Ti2WPdSi4 in Pm was studied in MACE-MPA-0 (machine-learned potential) (remark: doubtful: it relaxed to a cell whose proportions differ from the given one's by over 8%), where its wavenumber of the lowest-lying optical phonon at the Brillouin zone centre (negative if imaginary) equals 64.56 1/cm.
In1 N4 Sc1 Y2 in #10 (biaxially strained by -2.4% in the (001) plane, cell otherwise fixed) was studied in PBEsol, where its wavenumber of the lowest-lying optical phonon at the Brillouin zone centre (negative if imaginary) equals 114.2 1/cm.
cubic argentous oxide (-1.6% isotropic strain within the (001) plane) was studied in LDA, where its wavenumber of the lowest-lying optical phonon at the Brillouin zone centre (negative if imaginary) equals 29.88 1/cm.
Ga3 P1 Sb2 in #119 was studied in r2SCAN, where its wavenumber of the lowest-lying optical phonon at the Brillouin zone centre (negative if imaginary) equals 54.54 1/cm.